At the DFT-r2SCAN level, H interstitial in amorphous SnO2 (156-atom sample no. 1) (remark: a learned potential made the glass; not checked against measurements; the RPA puts such levels lower in energy) shows an E_CBM − ε(+1/-1) for the lowest-energy site at each q (hydride only at q = -1) of -1.51 eV.

At the HSE06 (relaxed in HSE06) level, interstitial O in amorphous Ga-Zn oxide (Ga:Zn = 5:1) (at a site where it rests at charge 0 as a peroxide ion, with O bonded to Ga at 1.92 Å, Ga at 2.02 Å, and O bonded to Zn at 1.99 Å, Ga at 2.05 Å) (remark: a learned potential made the glass; not checked against measurements, and a related check on crystals missed; the RPA puts such levels lower in energy; one site in one model) shows a (0/-2) charge transition level below the CBM of 1.92 eV.

According to DD-PBE0, interstitial oxygen in amorphous InGaZnO4 quenched at 270 K/ps (at a site where it rests at charge 0 as a peroxide ion, with O bonded to In at 2.15 Å, In at 2.21 Å, Zn at 2.36 Å, and O bonded to Zn at 1.99 Å, Zn at 2.12 Å) (remark: a learned potential made the glass; not checked against measurements, and a related check on crystals missed; one site in one model) has a (0/-2) charge transition level below the CBM of 1.31 eV and a (0/-2) charge transition level above the VBM of 2.19 eV.

According to HISS, molecular O2 at an interstitial site in a-In-Ga-O (In:Ga atomic ratio 3:1) (mean over sites beside voids) (remark: a learned potential made the glass; not checked against measurements, and a related check on crystals missed) has a (0/-2) charge transition level below the CBM of 0.90 eV, a (0/-1) charge transition level below the CBM of 1.15 eV and a (-1/-2) charge transition level below the CBM of 0.69 eV.